Crystal  Case  Theory  Remark  Result
non-crystalline SiO2 with 4.1 surface OH groups per square nanometer  reaction O-H* + Mo(PhEt)2 → O-Mo(PhEt)(PhEt·H)* (Mo(PhEt)2 = bis(ethylbenzene)molybdenum) at a full inhibitor layer of acetic acid (bound by AcOH + OH* → C2H3O2* + H2O; 3.4 per nm²), less one molecule per cell,, in-plane cell area 1.45 nm²  r2SCAN+rVV10  not checked against measurements; an unconfirmed saddle; one patch of a glass that a learned potential made; the slab has a lower form  ETS − E(separated reactants) 1.39 eV; change in transition-state energy due to the inhibitor (inhibited − uninhibited, most favorable site on each) 1.49 eV
clean ruthenium (0001) surface  reaction Hf(OtBu)4 → Hf(OtBu)3* + OtBu* (Hf(OtBu)4 = tetrakis(tert-butoxo)hafnium) at a full inhibitor layer of pyridine (bound by pyridine → pyridine*; 2.5 per nm²), less one molecule per cell,, in-plane cell area 1.57 nm²  r2SCAN+rVV10  not checked against measurements; from a constrained structure, not a true saddle  ETS − E(separated reactants) -0.22 eV; activation barrier relative to the adsorbed state 0.93 eV; change in transition-state energy due to the inhibitor (inhibited − uninhibited, most favorable site on each) 2.22 eV